Computed values

With r2SCAN meta-GGA, we obtain for Ta₅Te₄ (space group I4/m) (remark: doubtful: it relaxed to a cell whose proportions differ from the given one's by over 8%) a bulk modulus B0 of 60 GPa.